MgB₂O₃F₂ [P2₁]
functional: HSE
theoretical VBM–CBM gap: 8.9 eV